First-principles data

B2 nickel monoaluminide, Au in dilute solid solution | DFT (r2SCAN) (remark: it replaces Ni; with a chemical potential of -0.83 eV for the replaced atom) | solution energy relative to the elemental solute 0.37 eV
zirconium silicon telluride (ZrSiTe) (space group P4/nmm), (001) face, Te termination above Zr | r2SCAN+rVV10 | outward relaxation of surface Te atoms relative to the slab center 0.02 Å
Gd0.125Y0.875AlO3 (space group Pnma), random-alloy phase | DFT (r2SCAN) | cell volume per atom 10.2 Å³ per atom
indium antimonate (InSbO4) (space group P21/c), W replacing Sb | hybrid DFT (HSE06) | (+1/0) defect level above the top of the valence band 2.71 eV | (+1/0) defect level below the bottom of the conduction band 0.02 eV
ZnB9N(0001) (space group R-3m), Zn termination above 3 B, from the bulk band edges | DFT (r2SCAN) | ionization potential (IP) 5.02 eV
BaMn3O6 (space group C2/m) | r2SCAN+U | calculated band gap 0.00 eV
CuC3NH4I (space group P-1), vacant Cu site | r2SCAN+rVV10 with HSE06 band edges | (0/-1) defect level above the top of the valence band 0.30 eV | (0/-1) defect level below the bottom of the conduction band 1.73 eV
calcium hydroxychloride (Ca(OH)Cl) (space group P63mc), S replacing Cl, in the growth environment that most promotes this defect | r2SCAN with HSE06 band edges (remark: further charges may be stable) | defect formation energy E^f for a mid-gap Fermi level 1.12 eV
double perovskite Ba2ScSbO6, hole trapped by its own lattice distortion | DFT (r2SCAN) | trapping energy E_trap 0.27 eV | E_t − E_v 1.08 eV | lattice distortion energy 0.81 eV | barrier height for site-to-site hopping 0.08 eV
platinum titanium sulfide PtTi4S8 (space group C2/m), (20-1) face, half a plane of Pt termination above 3 S | DFT (r2SCAN) | outward relaxation of surface Pt atoms relative to the slab center -1.20 Å
Li8N2Te (space group I41md), vanadium replacing Li, Wyckoff 8b, (x, y, z) = (0, 0.15, 0.18) | DD-RSH-CAM | (+1/0) defect level above the top of the valence band 3.25 eV | (+1/0) defect level below the bottom of the conduction band 0.73 eV | (0/-1) defect level above the top of the valence band 3.71 eV | (0/-1) defect level below the bottom of the conduction band 0.28 eV
Cr2VTe4 (space group C2/m), (100) surface, ending in half a plane of V over Te | DFT (r2SCAN) | outward relaxation of surface V atoms relative to the slab center -0.33 Å
barium metaniobate (BaNb2O6) (space group Pmma), (001) face, 2 O termination above Nb2O2, from the bulk band edges | hybrid DFT (HSE06) | ionization potential (IP) 7.48 eV
Sr4Zr3TiO12 (space group P-1), F on O's site, site 2i at 0.44 0.49 0.26, in the growth that favours it most | r2SCAN with HSE06 band edges (remark: further charges may be stable) | defect formation energy E^f for a mid-gap Fermi level -1.66 eV
CoAs2O6(10-11) (space group P-31m), O termination above O and As | r2SCAN+U | occupied surface-state energy referenced to the valence band top 0.22 eV | unoccupied surface-state position below the conduction band edge 0.16 eV | tensile surface stress τ averaged over in-plane directions 1.8 N/m
Cd3BeTe4 (space group I-42m), Cd on Te's site | r2SCAN+rVV10 with HSE06 band edges | (-1/-2) defect level above the top of the valence band 2.00 eV | (-1/-2) defect level below the bottom of the conduction band 0.06 eV